Ca₂PdGa₃ (P6₃/mmc) | DFT (r2SCAN) | ΔH_f: -0.67 eV atom⁻¹
Sr₂La₂CoW₂O₁₂ (R3̄m) | GW (G0W0@r2SCAN) | calculated E_g: 1.90 eV
RbIn₂PuI₆ (R3) | r2SCAN+rVV10 shifted to the HSE06 gap | long-wavelength index of refraction: 2.06 | high-frequency dielectric constant: 4.25 | 589 nm refractive index: 2.26 | long-wavelength birefringence: 0.038 | birefringence at 589 nm: 0.170 | threshold energy for direct absorption of 1 per micrometer: 2.09 eV
Tl₄Dy₃TmS₈ (R3̄m) | r2SCAN+rVV10 shifted to the HSE06 gap (remark: 4f levels left out) | calculated energy difference ΔE (absorption onset minus band gap): 1.30 eV | threshold energy for direct absorption of 10 per micrometer: 3.72 eV | 589 nm absorption coefficient due to k-conserving transitions: 0.00 per μm | ideal solar conversion efficiency of a 0.5 micron thick PV cell without phonon-assisted absorption: 1.4 %
WMoPt3 (C2/m) | DFT (r2SCAN) | 5d orbital population per W atom (occupied states): 4.9 | occupied W 5d band center relative to the Fermi level: -3.18 eV | 4d orbital population per Mo atom (occupied states): 5.2 | occupied Mo 4d band center relative to the Fermi level: -3.02 eV | 5d orbital population per Pt atom (occupied states): 8.8 | occupied Pt 5d band center relative to the Fermi level: -4.22 eV
Ba₂PtZrO₆ (Fm3̄m) | DFT (r2SCAN) | E_above_hull: 0.0 meV/atom | cohesion energy: 5.94 eV atom⁻¹ | density ρ: 7.88 g cm⁻³ | formation enthalpy with spin-orbit coupling: -2.697 eV atom⁻¹
SrPt3In3 (Pmmn) | DFT (r2SCAN) | NN Pt–In separation: 2.67 angstrom | NN Sr–Pt separation: 3.18 angstrom
Y₄Ni₂Ge₄Bi (C2/m) | DFT (r2SCAN) | unscreened plasma energy of the conduction electrons: 2.46 eV | smallest eigenvalue of the unscreened plasma frequency tensor: 2.36 eV | lowest plasmon energy: 15.26 eV | solar absorptance of an opaque sample: 46 % | luminous transmittance of a 10 nm thick film: 27 % | hyperbolic spectral bandwidth Δ(ħω): 0.00 eV
TaPd2Zn (P4/mmm) | DFT (r2SCAN) | unscreened plasma energy of the conduction electrons: 5.90 eV | smallest eigenvalue of the unscreened plasma frequency tensor: 5.75 eV | lowest plasmon energy: 12.44 eV | Q_LSP (−ε′/ε″) at 633 nm: 0.38 | solar absorptance of an opaque sample: 37 % | luminous transmittance of a 10 nm thick film: 26 %
BaH₂Br₄ (Fdd2) | r2SCAN+rVV10 | valence-band separation E_v1 − E_v2: 0.06 eV
La₄SbPSe₂ (P2/m) | r2SCAN+rVV10 | hyperbolic spectral bandwidth Δ(ħω): 0.00 eV | mean interband ε″ (800–2500 nm): 3.2
C₂H₄LiNaO₅ (P1̄) | r2SCAN + SOC | valence-band spin splitting: 0.00 meV | linear-in-k valence-band spin-splitting parameter: 0.00 eV Å | energy separation of the spin-split conduction bands: 0.00 meV | coefficient α of the linear-in-k spin splitting in the conduction band: 0.00 eV Å
Li4Mg2HgGa (P-4m2) | DFT (r2SCAN) | magnesium electric field gradient (V_zz): -0.21 ×10²¹ V/m² | EFG asymmetry parameter η at the Mg site: 0.92 | size of the Mg NMR quadrupolar coupling C_Q: 1.00 MHz | highest NQR transition frequency for Mg: 0.268 MHz | gallium electric field gradient (V_zz): 1.54 ×10²¹ V/m² | EFG asymmetry parameter η at the Ga site: 0.00
Ba₂Ac₂Mn₄O₁₁ (Cmmm) | r2SCAN+U | net magnetization: 0.00 μ_B/atom
Ba₂Ag₂In (C2/m) | DFT (r2SCAN) | ρλ along the worst axis: 60.1 ×10⁻¹⁶ Ω m²
CaRh3GaSi (P-6m2) | DFT (r2SCAN) | average Bader volume per Ca atom: 13.7 Å^3 | average Bader volume per Rh atom: 20.3 Å^3 | average Bader volume per Ga atom: 13.0 Å^3 | average Bader volume per Si atom: 12.0 Å^3